First-principles data

Ag2Sn3GeTe6 (P-1), neutral Ge-on-Te antisite (next to 2 Ag, 1 Ge and 3 Sn), 36-atom cell, from the pure elements | DFT-PBEsol | ΔE_f: 1.19 eV
V3InC2 (P63/mmc, #194), neutral vacant In site (Va_In), 48-atom host supercell, chemical potentials taken from the elemental phases | DFT-HSE06 (remark: doubtful: it includes the strain energy of another functional's geometry) | ΔE_f: 1.25 eV
Ti4As3 (I-43d), neutral Ti-on-As antisite, 28-atom cell, As-rich | rSCAN (remark: doubtful: it includes the strain energy of another functional's geometry) | ΔE_f: 5.30 eV
Mg3Pb3S4Se2 (C2, #5), neutral antisite Se on the S sublattice (Se_S) (3-fold site), 36-atom host supercell, chemical potentials taken from the elemental phases | rev-vdW-DF2 (remark: doubtful: it includes the strain energy of another functional's geometry) | ΔE_f: 0.38 eV
Mg3Rh3In (R-3m, #166), neutral native In interstitial (In_i), 28-atom host supercell, chemical potentials taken from the elemental phases | TPSS (remark: doubtful: it includes the strain energy of another functional's geometry) | ΔE_f: -1.01 eV
Cd5SeTe4 (I-4m2, #119), neutral antisite Se on the Te sublattice (Se_Te) (site 2 of 2), 30-atom host supercell, chemical potentials taken from the elemental phases | DFT-PBEsol (remark: doubtful: it relaxed to a cell whose proportions differ from the given one's by over 8%) | ΔE_f: -0.32 eV
Y2ZrO5 (C2/c, #15), neutral vacant O site (Va_O) (site 2 of 3), 32-atom host supercell, chemical potentials taken from the elemental phases | DFT-r2SCAN | ΔE_f: 7.03 eV
ScHf2NbO8 (I-4, #82), neutral antisite Sc on the Hf sublattice (Sc_Hf) (8-fold site), 24-atom host supercell, chemical potentials taken from the elemental phases | r2SCAN+D3(BJ)-ATM | ΔE_f: 2.95 eV
Ta5W2 (R-3m), neutral W-on-Ta antisite (next to 7 Ta and 1 W), 28-atom cell, W-rich | r2SCAN+SOC (remark: doubtful: it includes the strain energy of another functional's geometry) | ΔE_f: -0.32 eV
Ca2Pt7GaSi3 (I-4m2, #119), neutral vacant Pt site (Va_Pt) (site 2 of 4), 26-atom host supercell, chemical potentials taken from the elemental phases | DFT-PBEsol | ΔE_f: 2.40 eV
Ti2RhPtCu2Al2 (P-4m2, #115), neutral vacant Cu site (Va_Cu) (site 2 of 2), 32-atom host supercell, chemical potentials taken from the elemental phases | vdW-DF-cx (remark: doubtful: it includes the strain energy of another functional's geometry) | ΔE_f: 0.70 eV
Ru5Rh (C2/m, #12), neutral vacant Ru site (Va_Ru) (site 3 of 5), Rh-rich environment, 36 atoms per supercell | DFT-PBEsol | ΔE_f: 2.69 eV